- orthorhombic CaZrO3 (space group Pnma): r2SCAN+rVV10 bulk modulus 167 GPa [experiment: bulk modulus 154 GPa]
- Nd5Mg2 (space group C2/c): r2SCAN+rVV10 bulk modulus 35 GPa
- RhPtZn3Sn2 (space group P6_3/mmc): r²SCAN bulk modulus 125 GPa
- Cu6GeWS8 (space group F-43m): r²SCAN bulk modulus 67 GPa
- La5Sn3 (space group P63/mcm): r2SCAN+rVV10 bulk modulus 50 GPa
- CaFe3O5 (space group Cmcm): r²SCAN bulk modulus 180 GPa
- AgHg2GaSe2S2 (space group Cm): r2SCAN+rVV10 bulk modulus 49 GPa
- Li3Zn (space group Fm-3m): r2SCAN+rVV10 bulk modulus 25 GPa
- Pd2SnSe3 (space group P-3m1): r2SCAN+rVV10 bulk modulus 68 GPa
- PbB4O7 (space group Pmn2_1): r2SCAN+rVV10 bulk modulus 165 GPa
- CsAg3Se2 (space group C2/m): r2SCAN+rVV10 bulk modulus 36 GPa
- La2GeS (space group I4_1/amd): r²SCAN bulk modulus 67 GPa